formula, symmetry, case, method, energy relative to the P1 order with 89% unlike pairs [meV/atom]
Te4Se5, P1, P1 order with 67% unlike pairs, GGA-PBEsol, 10.79